Computed values

Formula & Symmetry & System & Method & Remark & Result & measured \\
\hline
PtCu5 & P-62m & - & PET-OMat-S (machine-learned potential) & - & softest optical mode frequency at q = 0 (negative if unstable) 96.37 cm⁻¹ & - \\
Cd$_{2}$ZnO$_{3}$ & Cc & - & LMBJ & - & orientationally averaged effective hole mass (harmonic average) 0.811 m_e & - \\
Be$_{2}$Sn$_{2}$P$_{3}$Bi & C2 & - & TASK & - & electron band mass 0.35 m_e & - \\
Zn$_{3}$HgW$_{2}$O$_{8}$ & P1 & - & r2SCAN & - & electron band mass 0.67 m_e & - \\
AuCu4In3 & Pmm2 & - & r2SCAN+SOC & - & mean density of states in a window of roughly ±0.4 eV centred on E$_{F}$ 0.385 states/eV per atom & - \\
InAl3Ga3P4Sb3 & Cm & - & HSE06 & - & formation energy from the elements -0.38 eV per atom & - \\
elemental fluorine & Cmce & - & r2SCAN+D3(BJ) & - & softest optical mode frequency at q = 0 (negative if unstable) 28.42 cm⁻¹ & - \\
ScPt$_{2}$Ga & I$\bar{4}$m2 & - & PBEsol & - & compression modulus 175 GPa & - \\
ScWN$_{3}$ & P2$_{1}$/m & - & r2SCAN & - & electron band mass 0.49 m_e & - \\
La2GaGe3 & C2 & - & HSE06 & - & calculated band gap 0.00 eV & - \\
PdCaF$_{6}$ & R$\bar{3}$ & - & r2SCAN & without LO-TO splitting & highest phonon wavenumber at q = 0 (without LO–TO splitting) 593 cm⁻¹ & - \\
Zr$_{2}$AgAl & P4/mmm & - & AM05 & - & volume 18.8 Å³/atom & - \\
MgCdO2 & C2/c & - & OFR2 & - & volume 11.7 Å³/atom & - \\
CaLiIn$_{5}$ & P4/mmm & - & PET-MAD-S 1.6 (machine-learned potential) & - & compression modulus 36 GPa & - \\
Ti$_{6}$HfSiC$_{4}$ & P$\bar{6}$m2 & same cell size and shape as Ti$_{6}$AlSiC$_{4}$ & r2SCAN+rVV10+SOC & - & mean density of states in a window of roughly ±0.4 eV centred on E$_{F}$ 0.402 states/eV per atom & - \\
Hf$_{3}$ZrTa$_{2}$Nb$_{2}$Ge$_{4}$ & C2 & - & SevenNet-l3i5 (machine-learned potential) & - & transverse wave speed c$_{T}$ in a polycrystalline solid 2.146 km s⁻¹; Debye temperature derived from elastic moduli 271.5 K & - \\
ScFeAu4 & P4/mmm & - & r2SCAN & doubtful: the run may have ended in a false, metastable or unconverged electronic or spin state & net magnetization 0.57 μ_B/atom & - \\
NaBaBi & P4/nmm & - & PET-OMat-S (machine-learned potential) & - & G$_{Hill}$ 14.30 GPa; VRH Young's modulus 35.38 GPa; c$_{11}$ 44.74 GPa; c$_{12}$ 11.04 GPa; c$_{13}$ 14.79 GPa; c$_{33}$ 32.44 GPa & - \\
Ca3Pd6Sn2Pb & C2/m & - & LDA & - & mean density of states in a window of roughly ±0.4 eV centred on E$_{F}$ 0.474 states/eV per atom & - \\
WAlO$_{4}$ & Cmmm & -1% (001) biaxial strain & r2SCAN & - & lattice parameter a 6.270 Å; cell length b 6.569 Å; c-axis length 2.847 Å; volumetric mass density 7.783 g/cm3; mean NN distance 1.882 Å; minimum first-shell distance around Al 1.874 Å & unstrained WAlO4 (C2/m): density = 7.69 g/cm³ (single crystal) \\
SrCaO$_{4}$ & C2 & - & PBEsol+D3(BJ) & doubtful: it includes the strain energy of another functional's geometry & formation energy from the elements -2.14 eV per atom & - \\
Ti$_{2}$PtAu & P4/mmm & - & LDA (VWN) & - & mean density of states in a window of roughly ±0.2 eV centred on E$_{F}$ 1.066 states/eV per atom; Fermi-surface average of v$_{F}$ 3.861 10⁵ m/s & - \\
Ta$_{2}$WRu$_{2}$ & I4mm & - & PBEsol & - & volume 15.6 Å³/atom & - \\
CaSc2Pd3 & P4/mmm & - & PBEsol & - & volume 18.7 Å³/atom & - \\